Calculations on the reaction O-H* + GaCl3 → O-GaCl2* + HCl at a full inhibitor layer of aniline (bound by aniline + OH* → C6H6N* + H2O; 4.2 per nm²) on amorphous HfO₂ surface with an OH density of 6.7 nm⁻² (surface cell area 1.19 nm²) with r2SCAN+rVV10 (remark: one patch of a glass that a learned potential made) yield a qB(reacting O, TS) from Bader charge analysis of -1.31 e, a qB(reacting H, TS) from Bader charge analysis of 0.39 e, a qB(reacting Ga, TS) from Bader charge analysis of 1.75 e and a qB(reacting Cl, TS) from Bader charge analysis of -0.38 e.
Calculations on the reaction O-H* + MoCl5 → O-MoCl4* + HCl at a full inhibitor layer of trimethoxy(phenyl)silane (bound by SiPh(OMe)3 + H* → SiC8H11O2* + CH4O; 1.8 per nm²), less one molecule per cell, on amorphous Al₂O₃ surface with an OH density of 7.2 nm⁻² (surface cell area 1.11 nm²) with r2SCAN+rVV10 (remark: one patch of a glass that a learned potential made; the slab has a lower form) yield a qB(reacting O, TS) from Bader charge analysis of -1.22 e, a qB(reacting H, TS) from Bader charge analysis of 0.50 e, a qB(reacting Mo, TS) from Bader charge analysis of 2.20 e and a qB(reacting Cl, TS) from Bader charge analysis of -0.54 e.